Cd substituting for Mg in MgBeSi2P4 (I-4) (1 in 4) was studied in DD-r2SCANH, where its calculated widest DOS gap near the Fermi level E_F equals 2.106 eV and its calculated energy gap between occupied and unoccupied states equals 2.106 eV. A neutral Al-on-Ga antisite defect in InGa2Al5N8 (C222, no. 21) (32-atom cell) was studied in PBEsol+D3(BJ), where its calculated widest DOS gap near the Fermi level E_F equals 2.696 eV and its calculated energy gap between occupied and unoccupied states equals 2.696 eV. A Cs-on-Ba substitution in Ba3Sr3As4P2 (P-62m, no. 189) (1 in 9) was studied in HSE06, where its calculated widest DOS gap near the Fermi level E_F equals 0.967 eV and its calculated energy gap between occupied and unoccupied states equals 0.000 eV. An In-on-Sr substitution (9-fold site) in Sr2BN2F (Pnma, no. 62) (1 in 16) was studied in HSE06, where its calculated widest DOS gap near the Fermi level E_F equals 1.576 eV, its calculated energy gap between occupied and unoccupied states equals 1.470 eV, its total magnetization of the cell equals 1 μB and its largest atomic spin magnetic moment equals 0.160 μB. A neutral missing Cs atom (site 2 of 2) in CsC (P31m, no. 157) (36-atom cell) was studied in HSE06, where its calculated widest DOS gap near the Fermi level E_F equals 3.715 eV, its total magnetization of the cell equals 1 μB and its largest atomic spin magnetic moment equals 0.036 μB. Within GW (G0W0@r2SCAN), wolframite-type scandium orthotantalate is found to have a calculated widest DOS gap near the Fermi level E_F of 6.073 eV and a calculated energy gap between occupied and unoccupied states of 6.073 eV. Within RS-DDH, neutral O in an interstitial position in Fr3IrF6 (Fm-3m, no. 225) (30-atom cell) is found to have a calculated widest DOS gap near the Fermi level E_F of 4.352 eV, a calculated energy gap between occupied and unoccupied states of 0.222 eV and a total magnetization of the cell of 2 μB. Li2AgTlCl6 (R3, no. 146) was studied in HISS+SOC (remark: doubtful), where its calculated widest DOS gap near the Fermi level E_F equals 3.247 eV.